With DFT-LDA, we obtain for a neutral Se monovacancy in LaPSe (Pnma) (24-atom simulation cell, with respect to the elemental phases) (remark: doubtful: it includes the strain energy of another functional's geometry) an E_f of 2.98 eV.

Calculations on a neutral S interstitial in Cd4SSe3 (Pm) (32-atom cell, from the pure elements) with DFT (PBEsol) yield an E_f of 1.32 eV.

With HSE06 hybrid DFT, we obtain for a neutral Pt-on-Sn antisite defect in Pt9InSn2 (P4/mmm) (24-atom simulation cell, with respect to the elemental phases) (remark: doubtful: it includes the strain energy of another functional's geometry) an E_f of 2.89 eV.

Calculations on a neutral Mg monovacancy in BaMgPt2Zn (I-4m2) (25-atom simulation cell, with respect to the elemental phases) with r2SCAN meta-GGA yield an E_f of 1.80 eV.

Calculations on a neutral Ag-on-Au antisite defect (next to 6 Ag, 4 Au and 2 Ge) in Au6Ag5Ge (Immm) (36-atom simulation cell, with respect to the elemental phases) with DFT (PBEsol) yield an E_f of 0.04 eV.

With r2SCAN meta-GGA, we obtain for a neutral native Sc interstitial in Mg2Sc3Hf (P4/mmm) (24-atom simulation cell, with respect to the elemental phases) (remark: doubtful) an E_f of 3.22 eV.

Calculations on a neutral Sb monovacancy (site 1 of 7) in In6AlSb7 (P1) (28-atom simulation cell, with respect to the elemental phases) with r2SCAN meta-GGA yield an E_f of 2.82 eV.

Calculations on a neutral Sn monovacancy in In5Sn2Bi4 (P2/m) (33-atom simulation cell, with respect to the elemental phases) with r2SCAN meta-GGA (remark: doubtful: it includes the strain energy of another functional's geometry) yield an E_f of -0.36 eV.

With r2SCAN meta-GGA, we obtain for neutral B at an interstitial site in TaTi2C2Si (P-3m1) (48-atom simulation cell, with respect to the elemental phases) (remark: doubtful) an E_f of 0.92 eV.

With HSE06 hybrid DFT, we obtain for a neutral W-on-Ru antisite defect (next to 8 Ru, 2 Ta and 2 W) in TaWRu6 (P4/mmm) (32-atom simulation cell, with respect to the elemental phases) (remark: doubtful: it includes the strain energy of another functional's geometry) an E_f of 0.66 eV.

Calculations on a neutral Sb-on-In antisite defect (site 3 of 5) in In5GaP4Sb2 (Cm) (36-atom simulation cell, with respect to the elemental phases) with r2SCAN meta-GGA yield an E_f of 2.04 eV.

With r²SCAN+SOC, we obtain for a neutral Si monovacancy (site 4 of 4) in Si2CGe (Pmc2_1) (32-atom simulation cell, with respect to the elemental phases) (remark: doubtful: it includes the strain energy of another functional's geometry) an E_f of 1.93 eV.

Calculations on a neutral native In interstitial in InGaAl3P5 (Cm) (30-atom simulation cell, with respect to the elemental phases) with HSE06 hybrid DFT (remark: doubtful: it includes the strain energy of another functional's geometry) yield an E_f of 4.91 eV.

With PET-OMAD-S (machine-learned potential), we obtain for a neutral Te-on-Pb antisite defect (site 2 of 2) in Pb2TeO5 (P-1) (32-atom simulation cell, with respect to the elemental phases) an E_f of 0.04 eV.

Calculations on a neutral Au interstitial in trigonal BaSi2 (P-3m1) (27-atom cell, Ba-rich) with DFT-LDA (remark: doubtful: it includes the strain energy of another functional's geometry) yield an E_f of 0.84 eV.

With MS-PBEl, we obtain for a neutral Pd monovacancy (site 2 of 3) in Pd5AuAl6 (P2/m) (24-atom simulation cell, with respect to the elemental phases) (remark: doubtful: it includes the strain energy of another functional's geometry) an E_f of 2.03 eV.

Calculations on a neutral N vacancy (site 1 of 6) in Mg3Y2Si3N8 (Pm) (32-atom cell, from the pure elements) with DFT-LDA (remark: doubtful: it includes the strain energy of another functional's geometry) yield an E_f of 3.76 eV.

With PET-OMat-S (machine-learned potential), we obtain for a neutral Cd monovacancy (site 1 of 2) in Cd2Hg2ZnS5 (Cm) (50-atom simulation cell, with respect to the elemental phases) an E_f of 3.04 eV.

Calculations on a neutral Ca-on-Ru antisite defect in CaRu2C2 (I4/mmm) (25-atom simulation cell, with respect to the elemental phases) with mBEEF (remark: doubtful: it includes the strain energy of another functional's geometry) yield an E_f of 1.72 eV.

With WC, we obtain for neutral Cu at an interstitial site in RhTaO4 (P2/c) (48-atom simulation cell, with respect to the elemental phases) (remark: doubtful: it includes the strain energy of another functional's geometry) an E_f of 3.16 eV.

With MS0, we obtain for a neutral V vacancy (13-fold site) in V6Ge2P (P31m) (27-atom cell, from the pure elements) (remark: doubtful: it includes the strain energy of another functional's geometry) an E_f of 2.28 eV.

With r²SCAN+D3(BJ), we obtain for a neutral O vacancy (site 3 of 8) in HfTi2VO8 (Cm) (36-atom cell, from the pure elements) (remark: doubtful: it includes the strain energy of another functional's geometry) an E_f of 4.99 eV.

Calculations on a neutral Al monovacancy (next to 8 Ru) in Ru2RhAl3 (P4/mmm) (24-atom simulation cell, with respect to the elemental phases) with DFT (PBEsol) yield an E_f of 4.75 eV.

Calculations on a neutral Zn-on-N antisite (next to 4 Li, 3 Mg and 1 Zn) in Li2MgZnN2 (R3m) (24-atom cell, from the pure elements) with vdW-DF-cx (remark: doubtful: it includes the strain energy of another functional's geometry) yield an E_f of 7.82 eV.